Simulation summary

HSE06 run on monoclinic hafnium oxide, Hf_i, charge +1, spin 1/2, about C1 symmetry, nucleus: O with 5 Hf at 2.15 to 2.47 Å and 1 O at 2.43 Å, 2.47 Å from the atom with the most spin finished: smallest-magnitude principal value of the ¹⁷O hyperfine tensor = -12.5 MHz, oxygen-17 hyperfine interaction tensor eigenvalue with the middle absolute value = -13.6 MHz, ¹⁷O HFC principal value Aii (greatest in magnitude) = -16.7 MHz, core-polarization contribution to the ¹⁷O isotropic hyperfine coupling constant = 0.15 MHz
detailed balance with unit sticking on rev-vdW-DF2 run on adsorbed AlHI2 on Al-terminated RuAl(100) (remark: this method missed its lab check on binding energies) finished: log10 k_des (s⁻¹) at 200 °C = -11.1, log10 k_des (s⁻¹) at 300 °C = -6.1, log10 k_des (s⁻¹) at 400 °C = -2.6
HSE06 (relaxed in HSE06) run on one added water molecule (whole or as two hydroxyls) in amorphous In-Zn oxide (In:Zn = 1:3), mean over sites beside voids, Fermi level at the conduction band minimum, against water vapour (remark: a learned potential made the glass; not checked against measurements, and a related check on crystals missed; without dispersion) finished: formation energy (charge 0, as two hydroxyls) = -0.76 eV
PBE0-D3(BJ)//ωB97X-D3(BJ) run on gaseous ZrF2(OH), name: difluoro(hydroxo)zirconium (remark: not checked against measurements) finished: vertical ionization energy = 7.63 eV, adiabatic IE = 7.33 eV, vertical EA = 0.57 eV, adiabatic electron affinity (AEA) = 0.65 eV, first VDE of the corresponding monoanion = 0.94 eV
r²SCAN+rVV10//rev-vdW-DF2 run on reaction MoHO2I* + H* → MoO2I* + H2* on the Mo(110) surface (remark: the same calculation in rev-vdW-DF2 missed its lab check; only an estimate, as no saddle converged) finished: transition-state energy relative to the separately adsorbed reactants = 1.40 eV
r²SCAN+rVV10 run on amorphous SiO2 with 4.1 OH per nm², reaction O-H* + HfCpCl3 → O-Hf(C5H5)Cl2* + HCl (HfCpCl3 = trichloro(cyclopentadienyl)hafnium) at a full inhibitor layer of acetic acid (bound by AcOH + OH* → C2H3O2* + H2O; 3.4 per nm²), 1.45 nm² cell (remark: an unconfirmed saddle; one patch of a glass that a learned potential made; the slab has a lower form) finished: qB(reacting O, TS) from Bader charge analysis = -1.55 e, qB(reacting H, TS) from Bader charge analysis = 0.39 e, qB(reacting Hf, TS) from Bader charge analysis = 2.46 e, qB(reacting Cl, TS) from Bader charge analysis = -0.36 e
PW6B95-D3(BJ)//ωB97X-D3(BJ) run on the product complex of the gas-phase protolysis NbF5 + HI → NbF4I + HF, singlet (remark: not checked against measurements) finished: H_rel (298 K, separated reactants as zero) = 12.7 kJ/mol
rev-vdW-DF2 run on Ru(EtCp)2 adsorbed on TiN(111), with a full layer of O in the places of the next N, coverage 0.68 per nm², intact (remark: an idealized termination; a bond of the surface opens) finished: shortest Ru(adsorbate)-Ti(surface) bond length = 2.79 Å
r2SCAN run on reduced-density amorphous InGaZnO4 (ρ = 5.53 g cm⁻³), In atom (neighbours O at 2.07, 2.11, 2.15, 2.15 and 2.29 Å; H at 2.01 Å; nearest metal Ga at 3.00 Å; 2.01 Å from the defect) at an O vacancy holding one H (charge 0; as H on metal; the missing O was bonded to 2 In, 1 Ga and 1 Zn; nearest metals Zn at 1.6 Å, In at 2.1 Å, In at 2.7 Å, Ga at 3.2 Å and Zn at 3.5 Å) (remark: not checked against measurements; a learned potential made the glass; this method's Ga and In couplings were 30 to 70% too small in two measured radicals; the isotropic part lacks core polarization; this form is never the stable one in HSE06) finished: isotropic hyperfine interaction with the indium-115 nucleus = 303 MHz, ¹¹⁵In A-tensor principal value (smallest by absolute value) = 281 MHz, principal value of A(¹¹⁵In) with the second-largest magnitude = 284 MHz, ¹¹⁵In A-tensor principal value (largest by absolute value) = 343 MHz
r²SCAN+rVV10 run on short-circuited metal-ferroelectric-metal capacitor of P4mm BaTiO3(001) with SrO-terminated SrRuO3(001) as the metal, 17 cation planes thick, ending in TiO2, at -3% biaxial strain, cubic perovskite SrRuO3 strained to fit the film, abrupt single-domain model (remark: not checked against measurements; sensitive to spin; carriers spilled into the film in r2SCAN+rVV10, so barriers and fields reflect a pinned band edge, not the interface) finished: D-field in the middle of the film = 40.5 μC/cm2
transition-state theory on r²SCAN+rVV10 (no better than guessing on published processes) run on bare Cu(111) surface relative to amorphous SiO2 with 4.1 OH nm⁻², initial uptake of AlCl3 with no inhibitor, precursor at 10 Pa (remark: this method missed its lab check on sticking probabilities; first steps on ideal surfaces, not a film's selectivity; one patch of a glass that a learned potential made; the reference surface relaxed to a lower form; the slab has a lower form; this approach missed its lab check on selectivity; uptake on Cu(111) may be too high; uptake on SiO2 may be too high) finished: orders of magnitude by which uptake on Cu(111) is faster than on SiO2 at 150 °C = 0.0
r2SCAN run on amorphous 1:4:1 indium-gallium-zinc oxide, Ga atom (bonded to 4 O; 2.93 Å from the defect) at an O vacancy (charge +2; the missing O was bonded to 1 In and 2 Ga; nearest metals Ga at 2.1 Å, Ga at 2.3 Å, Ga at 2.5 Å, In at 2.9 Å and Ga at 2.9 Å) (remark: not checked against measurements; a learned potential made the glass; without the cell's charged background, about 0.2 eV higher per unit of positive charge; with the core hole its sign may differ) finished: initial-state gallium 1s core-electron binding energy minus its mean value in the film without defects = 0.18 eV, initial-state Ga 1s core-level shift (CLS) from the same atom's binding energy in the pristine structure = -0.06 eV
ωB97M-V/SMD//B3LYP-D4 with no outer waters run on aqueous-phase [Cu(NO2)(H2O)3], roughly tetrahedral, singlet, ligand bound by 1 N; ligand, in any protonation state: nitrite finished: energy of the highest occupied molecular orbital = -8.665 eV, LUMO level (possibly a diffuse orbital) = 0.618 eV, continuum solvation free energy ΔG_solv = -145.9 kJ/mol, net dipole moment = 13.25 D
ωB97X-D3(BJ) run on an intermediate of the gas-phase ligand exchange InCl3 + AlH(CH3)2 → InHCl2 + Al(CH3)2Cl, singlet, with both the old and the new bonds finished: In-Cl bond length (bond that breaks during the reaction) = 2.51 Å, In–Cl Mayer BO (bond cleaved in the reaction) = 0.47, Al-H bond length (bond that breaks during the reaction) = 1.83 Å, Al–H Mayer BO (bond cleaved in the reaction) = 0.40, d(In–H) for the bond formed by the reaction = 1.81 Å, Mayer bond index of the In-H bond that the reaction creates = 0.52
PBEsol run on diamond cubic silicon, N_i, in the lowest form on its migration path (remark: the same calculation in r2SCAN missed its lab check) finished: lowest eigenvalue of the elastic dipole tensor in charge state -1, with the Fermi level at the VBM (positive for lattice expansion) = -0.1 eV, middle eigenvalue of the elastic dipole tensor, charge state -1, EF at the valence band maximum (positive for lattice expansion) = 0.0 eV, largest principal value of the elastic dipole tensor in charge state -1 with the Fermi level at the VBM (positive for lattice expansion) = 15.2 eV
r²SCAN+rVV10 run on H-covered GaN(0001), reaction H* + H* → H2(g) (recombinative desorption) at two neighbouring top atoms (In-H and Ga-H), H on three top atoms in four, 1.05 nm² cell finished: net charge of the reacting Ga atom from Bader analysis of the transition state = 1.59 e, net charge of the reacting In atom from Bader analysis of the transition state = 0.80 e
r²SCAN+rVV10 run on HfO2:Al (Pca2₁, Al on 12.5% of cation sites, 3.12% of O sites vacant for charge balance), dopants filling adjacent (010) cation planes in turn, stress-free, Hf28Al4O62 cell, single domain, axis 1 the long one and 3 along the polarization as counted from fluorite (remark: not checked against measurements) finished: elastic constant C44 = 94 GPa, elastic constant C55 = 78 GPa, elastic constant C66 = 115 GPa
rev-vdW-DF2 run on CHCHCHCHCH(ads) → CHCHCHCHC(ads) + H(ads) on the Co(0001) surface finished: length of the breaking C-H bond in the transition state = 1.63 Å, absolute value of the transition-state imaginary frequency, frozen slab = 753 cm-1, net QTAIM charge on the adsorbate in the transition state = -0.99 e, ZPE(TS) − ZPE(reactant state) = -0.08 eV
rev-vdW-DF2 run on an adlayer of atomic B on Pt(111), 1.29 nm² cell (remark: the surface itself rearranges; may be far too high, as forms that rebuild the surface were set aside) finished: electron work function at a surface coverage of 21.8 nm⁻² = 5.27 eV, mean Bader charge per adsorbate at 21.8 per nm² = 0.19 e, electron work function at a surface coverage of 23.3 nm⁻² = 5.20 eV, mean Bader charge per adsorbate at 23.3 per nm² = 0.15 e
RPBE-D3//r²SCAN+rVV10 run on SiH2(NEt2)2 adsorbed on β-Si3N4(0001) with 6.0 F and 6.0 NH per nm², coverage 0.67 per nm², intact (remark: not checked against measurements) finished: ΔE_ads (negative means binding) = -0.67 eV
transition-state theory on optB88-vdW//r²SCAN+rVV10 run on clean (0001) facet of Ru, bis(ethylcyclopentadienyl)ruthenium adsorbed on a full inhibitor layer of 1,2-ethanedithiol (bound by ethanedithiol → C2H5S2* + ½ H2; 3.2 per nm²), 1.57 nm² cell, gas at 10 Pa (remark: not checked against measurements; with estimated vibrations) finished: lg θeq for molecular adsorption at 250 °C, with no reactions considered = -6.6
ωB97M-V//ωB97X-D3(BJ) run on gas-phase dissociative ionization e⁻ + AlCl2(dmp) → AlCl(dmp)⁺ + Cl + 2 e⁻, dmp: 3-dimethylaminopropyl (remark: not checked against measurements) finished: 0 K thermochemical limit for the reaction = 10.67 eV
a collision-limit estimate on CCSD(T)//PBE0-D3(BJ) run on the gas-phase reaction InMe3(OMe2) → InMe3 + Me2O (remark: not checked against measurements) finished: maximum possible log10 k∞ at 200 °C, k∞ in s⁻¹ = 11.7, maximum possible log10 k∞ at 300 °C, k∞ in s⁻¹ = 12.7
HSE06 on r²SCAN geometries run on amorphous 1:1:2 indium-gallium-zinc oxide, Ga atom (bonded to 5 O; 3.54 Å from the defect) at interstitial H (charge -1; as a hydroxyl; nearest metals Zn at 2.5 Å, In at 2.6 Å, Zn at 2.6 Å, Zn at 2.9 Å and Zn at 3.0 Å) (remark: such values missed their lab check; a learned potential made the glass; it may ionize in a larger cell; metals trap two of the electrons, and in HSE06 such forms are almost never as stable as charge +1; includes a lasting rearrangement of the glass) finished: C_Q (e²qQ/h) of ⁷¹Ga = 21.3 MHz
transition-state theory on optB88-vdW//r²SCAN+rVV10 (no better than guessing on published processes) run on Si(100)-(2×1), with one H on each dimer atom versus amorphous SiO2 with 4.1 OH per nm², initial uptake of Mo(CO)6 with no inhibitor, precursor at 10 Pa (remark: r2SCAN+rVV10 missed its lab check on sticking probabilities; first steps on ideal surfaces, not a film's selectivity; one patch of a glass that a learned potential made; the slab has a lower form; this approach missed its lab check on selectivity) finished: log10 of the uptake rate on hydrogen-terminated silicon relative to SiO2 at 150 °C = -7.0, log10 of the uptake rate on hydrogen-terminated silicon relative to SiO2 at 250 °C = -5.4, log10 of the uptake rate on hydrogen-terminated silicon relative to SiO2 at 350 °C = -4.3
r²SCAN on r²SCAN+rVV10 geometries run on bare (-111) surface of monoclinic ZrO2, reacted AlCl3 (split into AlCl2 (on O and Zr) and Cl (on Zr)), coverage 0.75 per nm² (remark: other products may be lower) finished: vacuum level (VL) shift due to the adsorbate, referenced to the adsorbate-free surface = 0.84 eV
ωB97M-V/SMD//B3LYP-D4 run on the aqueous cleavage of the Si-N bond of Si(NHSiH3)(OH)2-NHSiH3 (a cluster model of silicon nitride) by HF, 3 further explicit waters, etchant at 1 mol/L, associative path (remark: this method missed its lab check; another path, with a much lower barrier, may be taken instead; ωB97M-V's Si-N barriers are far below those from measured etch rates) finished: activation free energy at 25 °C (largest rise from the reactants or any earlier minimum) = 52.4 kJ/mol, per-bond log10 TST rate (rate in s⁻¹) for 1 M etchant at T = 25 °C = 3.6, base-10 logarithm of the second-order rate constant per bond in L/(mol·s) from the Eyring equation at 25 °C and infinite dilution = 3.6
ωB97M-V//PBE0-D3(BJ) in PySCF run on gas-phase reaction ZnClI → ZnI + Cl finished: bond dissociation energy at 298 K (as an enthalpy) = 420.6 kJ/mol
r2SCAN run on amorphous Ga-Zn oxide (Ga:Zn = 1:5), Ga atom (bonded to 4 O; 3.45 Å from the defect) at an O vacancy holding two H (charge 0; as two H on metals; the missing O was bonded to 4 Zn; nearest metals Zn at 1.7 Å, Zn at 1.8 Å, Zn at 2.8 Å, Zn at 2.9 Å and Zn at 3.7 Å) (remark: such values missed their lab check; a learned potential made the glass) finished: C_Q (e²qQ/h) of ⁷¹Ga = -22.0 MHz, electric field gradient asymmetry parameter = 0.35
optB88-vdW//rev-vdW-DF2 run on cleavage of fluorine from surface-bound SiH3F, with SiH3 and F both staying adsorbed, on tetragonal WSi2(112) terminated by silicon (remark: not checked against measurements) finished: reaction energy with each species adsorbed separately = -1.20 eV
r2SCAN run on amorphous 1:2:1 indium-gallium-zinc oxide, O atom (neighbours Ga at 1.86 Å (which has 4 O), Ga at 1.94 Å (5 O), Zn at 1.96 Å (4 O); 3.16 Å from the defect) at an O vacancy (charge +1; the missing O was bonded to 3 Ga; nearest metals Ga at 1.7 Å, Ga at 1.9 Å, Ga at 2.6 Å, Ga at 3.4 Å and Zn at 3.4 Å) (remark: a learned potential made the glass; this form is never the stable one in HSE06) finished: local s spin magnetization inside the PAW sphere = 0.004 electrons, atomic p spin population (PAW sphere) = 0.062 electrons
r²SCAN+rVV10 run on amorphous Si36N22C28H54 (SiCN:H, [H] = 39 at.%), reaction Si-CH3 + H2 → Si-H + CH4 of one molecule with one Si-CH3 bond, at one 1.87 Å bond picked for a low transition state, with the attacked Si bonded to 2 N and 2 C, and the leaving C to 3 H and 1 Si at angles of 109°, 110° and 114° to the bond (remark: not checked against measurements; the glass is a bond-switching model) finished: relative energy ΔE of the reactant complex (free gas + empty glass = 0) = -0.09 eV